At the HISS level, orthorhombic Pt5AgZn6 in No. 65 shows a density of states within about 0.4 eV of the Fermi level of 0.171 states/eV per atom. At the r2SCAN+SOC level, Ag on the Ru site (Ag(Ru)) (next to 11 Cu and 1 Ru) in monoclinic Ru3Cu8 in No. 12 (1 out of 9) shows a density of states within about 0.4 eV of the Fermi level of 0.913 states/eV per atom. According to DFT (r2SCAN), RhNi2Al3 in P4/mmm has a density of states within about 0.4 eV of the Fermi level of 0.403 states/eV per atom. According to DFT-LDA, a neutral H interstitial in Ti3InN2 in P63/mmc (48-atom cell) has a density of states within about 0.4 eV of the Fermi level of 0.506 states/eV per atom.